First-principles data

Calculations on UIr3B2 (space group P6/mmm) with r²SCAN (remark: doubtful) yield a min. optical phonon freq. at Γ (imag. as negative) of 65.30 1/cm.

With PBEsol, we obtain for Ba2NiZn3Si2 (space group P3m1, #156) a min. optical phonon freq. at Γ (imag. as negative) of 48.03 1/cm.

With PET-OMat-S (machine-learned potential), we obtain for H4MnSb3NS6 (space group R3) a min. optical phonon freq. at Γ (imag. as negative) of 53.43 1/cm.

Calculations on BaTiV2O8 (space group P-3m1, #164) with CHGNet 0.3.0 (machine-learned potential) yield a min. optical phonon freq. at Γ (imag. as negative) of -30.90 1/cm.

Calculations on Sr2CaIrSe6 (space group P21/c) with MACE-MPA-0 (machine-learned potential) yield a min. optical phonon freq. at Γ (imag. as negative) of -42.68 1/cm.

With EAM (force field), we obtain for TiNi7 (space group P-6m2, #187) a min. optical phonon freq. at Γ (imag. as negative) of 125.2 1/cm.

With PBEsol, we obtain for double perovskite barium yttrium niobate a min. optical phonon freq. at Γ (imag. as negative) of -103.2 1/cm, an average ε∞ of 4.877, a directionally averaged long-wavelength refractive index of 2.208 and a ne − no of 0.000.

With PET-OMat-S (machine-learned potential), we obtain for V5CdC2 (space group Immm, #71) a min. optical phonon freq. at Γ (imag. as negative) of 111.0 1/cm.